Computed values

With rev-vdW-DF2, we obtain for HfPdSe4 (space group #10) (+3% biaxial strain in the (100) plane) an energy relative to the unstrained structure of 11.74 meV per atom and a mean in-plane normal stress in the tension-positive convention of 2.742 GPa.
With EAM (force field), we obtain for FeCoPtNi (space group #47) (+1% biaxial strain in the (001) plane) an energy relative to the unstrained structure of 0.816 meV per atom and a mean in-plane normal stress in the tension-positive convention of 1.061 GPa.
With PET-OMat-S (machine-learned potential), we obtain for InGaAlAs3 (space group #44) (-1.5% uniaxial strain along [010]) an energy relative to the unstrained structure of 1.611 meV per atom and an applied uniaxial stress (σ > 0 for tension) of -1.330 GPa.
With r²SCAN, we obtain for ordered In0.5Ga0.5P (space group #31) (-2.25% biaxial strain in the (001) plane) an energy relative to the unstrained structure of 8.906 meV per atom and a mean in-plane normal stress in the tension-positive convention of -2.853 GPa.
With DFT-LDA, we obtain for Cs2RbTaO8 (space group #121) (+1% biaxial strain in the (001) plane) an energy relative to the unstrained structure of 0.966 meV per atom and a mean in-plane normal stress in the tension-positive convention of 0.907 GPa.
Calculations on ordered AlP0.5As0.5 (space group #115) (+1.5% shear strain between [001] and [110]) with r²SCAN yield an energy relative to the unstrained structure of 0.954 meV per atom and a stress in shear of 0.940 GPa.
With MEAM (force field), we obtain for MnFe2Ni3 (space group #123) (+1.6% biaxial strain in the (001) plane, other dimensions held) an energy relative to the unstrained structure of 6.972 meV per atom and a mean in-plane normal stress in the tension-positive convention of 5.794 GPa.
With PBE+D3(BJ), we obtain for GaVS2Se2 (space group P-4m2) (-4.5% biaxial strain in the (001) plane, other dimensions held) (remark: doubtful) an energy relative to the unstrained structure of 26.19 meV per atom.
Calculations on L12-ordered Fe3Pt (+2.4% biaxial strain in the (001) plane, other dimensions held) with MACE-MPA-0 (machine-learned potential) yield an energy relative to the unstrained structure of 15.89 meV per atom and a mean in-plane normal stress in the tension-positive convention of 7.899 GPa.
With GGA-PBEsol, we obtain for La4YLuO9 (space group #8) (+0.5% biaxial strain in the (100) plane) an energy relative to the unstrained structure of 0.201 meV per atom and a mean in-plane normal stress in the tension-positive convention of 0.563 GPa.
With PET-OMAD-S (machine-learned potential), we obtain for MoCrO6 (space group #38) (+3.6% biaxial strain in the (001) plane) an energy relative to the unstrained structure of 20.09 meV per atom and a mean in-plane normal stress in the tension-positive convention of 6.531 GPa.
With r²SCAN, we obtain for CdZn2O3 (space group #44) (+0.75% biaxial strain in the (001) plane) an energy relative to the unstrained structure of 0.333 meV per atom and a mean in-plane normal stress in the tension-positive convention of 0.542 GPa.
With GGA-PBEsol, we obtain for InGa2As3 (space group #119) (-1.2% biaxial strain in the (001) plane) an energy relative to the unstrained structure of 2.152 meV per atom and a mean in-plane normal stress in the tension-positive convention of -1.168 GPa.
With PET-MAD-S 1.6 (machine-learned potential), we obtain for rutile titania (-0.5% biaxial strain in the (001) plane) an energy relative to the unstrained structure of 0.589 meV per atom and a mean in-plane normal stress in the tension-positive convention of -1.828 GPa.
With PW91, we obtain for AlN (space group F-43m) (+1.6% uniaxial strain along [111]) an energy relative to the unstrained structure of 3.481 meV per atom and an applied uniaxial stress (σ > 0 for tension) of 6.451 GPa.
Calculations on Zr3Te2S (space group #155) (+1.6% biaxial strain in the (0001) plane, other dimensions held) with PET-OMat-S (machine-learned potential) yield an energy relative to the unstrained structure of 7.296 meV per atom and a mean in-plane normal stress in the tension-positive convention of 3.150 GPa.
With GGA-PBEsol, we obtain for CuPt-ordered InSb0.5As0.5 (space group #160) (-1.2% biaxial strain in the (0001) plane) an energy relative to the unstrained structure of 2.795 meV per atom and a mean in-plane normal stress in the tension-positive convention of -1.211 GPa.
With PET-MAD-S 1.6 (machine-learned potential), we obtain for ordered Mg0.25Cd0.25Zn0.5S (space group #6) (+3% biaxial strain in the (001) plane) an energy relative to the unstrained structure of 13.33 meV per atom and a mean in-plane normal stress in the tension-positive convention of 3.243 GPa.
With GGA-PBEsol, we obtain for ordered Ge0.5Si2.5N4 (space group #6) (-0.5% biaxial strain in the (010) plane) an energy relative to the unstrained structure of 0.953 meV per atom and a mean in-plane normal stress in the tension-positive convention of -2.648 GPa.
With revPBE, we obtain for KZnP (space group #194) (+2% biaxial strain in the (0001) plane, other dimensions held) an energy relative to the unstrained structure of 7.527 meV per atom and a mean in-plane normal stress in the tension-positive convention of 2.284 GPa.
Calculations on ordered Ge0.7Si0.3 (space group #160) (+1.6% biaxial strain in the (10-10) plane) with GGA-PBE yield an energy relative to the unstrained structure of 5.635 meV per atom and a mean in-plane normal stress in the tension-positive convention of 2.408 GPa.
Calculations on alpha-yttrium trialuminide (-3.6% biaxial strain in the (0001) plane, other dimensions held) with DFT-LDA (remark: doubtful) yield an energy relative to the unstrained structure of 29.65 meV per atom.
Calculations on cubic gallium(III) arsenide (+1% uniaxial strain along [111]) with GFN1-xTB (tight binding) yield an energy relative to the unstrained structure of 0.671 meV per atom and an applied uniaxial stress (σ > 0 for tension) of 0.898 GPa.
Calculations on ordered Ga0.75Al0.25P (space group #156) (+2% uniaxial strain along [0001]) with MACE-MPA-0 (machine-learned potential) yield an energy relative to the unstrained structure of 4.295 meV per atom and an applied uniaxial stress (σ > 0 for tension) of 3.248 GPa.
With MACE-MPA-0 (machine-learned potential), we obtain for ordered Ba1.5Sr0.5OI2 (space group #8) (-2.4% uniaxial strain along [010]) an energy relative to the unstrained structure of 2.562 meV per atom and an applied uniaxial stress (σ > 0 for tension) of -0.923 GPa.
With MACE-MPA-0 (machine-learned potential), we obtain for Hf2Ta3Nb2C7 (space group I4mm) (+1% biaxial strain in the (001) plane) an energy relative to the unstrained structure of 5.408 meV per atom and a mean in-plane normal stress in the tension-positive convention of 7.310 GPa.
With MACE-MPA-0 (machine-learned potential), we obtain for ordered Sn0.25Ge0.375Si0.375 (space group #8) (+2% uniaxial strain along [100]) an energy relative to the unstrained structure of 2.896 meV per atom and an applied uniaxial stress (σ > 0 for tension) of 1.855 GPa.
With rigid-ion Morse (force field), we obtain for TiSi2O6 (space group #21) (-1% biaxial strain in the (001) plane) an energy relative to the unstrained structure of 1.156 meV per atom and a mean in-plane normal stress in the tension-positive convention of -1.196 GPa.
With MACE-MPA-0+D3(BJ) (machine-learned potential), we obtain for ordered Zn2Ge0.5Si0.5O4 (space group #82) (+2% uniaxial strain along [110]) an energy relative to the unstrained structure of 1.506 meV per atom and an applied uniaxial stress (σ > 0 for tension) of 2.053 GPa.
With PET-OMat-S (machine-learned potential), we obtain for hcp cobalt metal (+2.4% biaxial strain in the (0001) plane) an energy relative to the unstrained structure of 13.57 meV per atom and a mean in-plane normal stress in the tension-positive convention of 8.056 GPa.
With PET-MAD-S 1.6 (machine-learned potential), we obtain for HfWO5 (space group #31) (-1% biaxial strain in the (010) plane) an energy relative to the unstrained structure of 3.081 meV per atom and a mean in-plane normal stress in the tension-positive convention of -3.623 GPa.
Calculations on RbGaO2 (space group Fd-3m) (+2% biaxial strain in the (001) plane, other dimensions held) with DFT-LDA yield an energy relative to the unstrained structure of 8.131 meV per atom and a mean in-plane normal stress in the tension-positive convention of 3.502 GPa.